DFT results

LaHfSi4C2N5 (Cmc21) by r²SCAN => formation energy -1.22 eV per atom
MgSiAs2 (P-4m2) by r²SCAN => volume 23.3 Å³ per atom
K2(NO3)(N3) (P-421m) by r2SCAN+rVV10 => net magnetic moment 0.00 μB per atom
hafnium niobium carbide (Hf2NbC3) (P-3m1) by r²SCAN => bulk modulus 269 GPa
intermetallic FeAl3(110) (P42/mnm), spin-restricted by r²SCAN => surface energy 1.98 J/m²
monoclinic TaS3 (P21/m) by r²SCAN => least plasma energy over polarisations 0.58 eV, ratio of the second-greatest to the greatest of the three principal plasma energies 0.25, share of sunlight that a flat surface absorbs 64 %, transmittance of daylight through a film 10 nm thick 29 %, plasmonic quality −ε1/ε2 at 633 nm 0.00, reflectance at 633 nm 36 %
MgAl2P2S (P63mc) by HSE06 => volume 21.2 Å³ per atom
MgInSbTe (R3m) by G0W0@r2SCAN, with spin-orbit coupling where it matters, at 300 K => density-of-states mass of the holes by G0W0 0.39 mₑ
titanium molybdenum nitride (TiMo3N4) (P-6m2) by HSE06 => volume 9.7 Å³ per atom
BeSiAs2(102) (P-42c) by r²SCAN (remark: may be polar) => surface energy 1.07 J/m²
intermetallic HfTi2Nb4Mo(01-15) (R-3m) by r²SCAN => surface energy 2.27 J/m²
intermetallic BaCd2InSn (P4/nmm) by r²SCAN => volume 29.3 Å³ per atom
hafnium titanium tantalum nitride (Hf3Ti2TaN6) (Cm) by anisotropic Eliashberg theory in PBEsol (remark: relaxed again into space group C2/m) => superconducting temperature by anisotropic Eliashberg theory 16.5 K
BaSbSe2F (P21) by r²SCAN => electronic permittivity by r2SCAN 5.94
NbCd4 (I4/mmm) by G0W0@r2SCAN => lifetime of electrons at 2 eV by G0W0 7.1 fs, inelastic mean free path of electrons at 2 eV by G0W0 3.7 nm, inelastic mean free path of electrons at 5 eV by G0W0 1.9 nm, lifetime of holes at 2 eV by G0W0 5.6 fs, inelastic mean free path of holes at 2 eV by G0W0 3.6 nm
barium nitride (BaN2) (Pbcn) by r²SCAN => net magnetic moment 0.00 μB per atom
molybdenum osmium germanide (Mo6OsGe) (Pm-3) by r2SCAN with the coupling to phonons => Sommerfeld coefficient γ in r2SCAN 36.75 mJ/(mol K²)
hafnium vanadium oxide (HfV3O8) (Pca21) by r2SCAN+U (remark: the magnetic order is undecided) => largest atomic moment 0.85 μB, magnetisation 0.29 T, lead of parallel spins over the best other order 0.0 meV per magnetic atom
LiPd3Ge2O6 (C2/m) by r²SCAN => net magnetic moment 0.00 μB per atom
hafnium molybdenum oxide (HfMo3O8) (P63mc), compare: mixture by LDA => volume in LDA 11.64 Å³ per atom, formation energy in LDA -2.572 eV per atom
gold gallium telluride (AuGaTe2) (Ibam), temperature: 600, bands: hse06, carriers: electrons, doping: 19 by strained cells' stresses (r2SCAN) => longitudinal modulus, as AMSET was given it 35 GPa
SnGeSbP(001) (P4mm) by r2SCAN+rVV10 => surface energy 0.65 J/m²
NaZrSe2 (R-3m), (10-14) surface by r²SCAN => work function 3.47 eV
intermetallic Ra8Hg4Sn3Bi (Pmm2) by r²SCAN => bulk modulus 24 GPa